Within harmonic transition-state theory on rev-vdW-DF2, the reaction cyclo[C(C(C)(CH3))CHCHC(CO)CHCH]* + O* → cyclo[C(C(C)(CH2))CHCHC(CO)CHCH]* + OH* on Ru(10-11) (remark: this method missed its lab check on barriers) is found to have a log10 of the forward rate constant in s⁻¹ (200 °C, per site at unit coverages) of 1.1, a log10 of the forward rate constant in s⁻¹ (300 °C, per site at unit coverages) of 3.2, a log10 of the forward rate constant in s⁻¹ (400 °C, per site at unit coverages) of 4.6 and a log10 of the backward rate constant in s⁻¹ (300 °C, per site at unit coverages) of 5.4.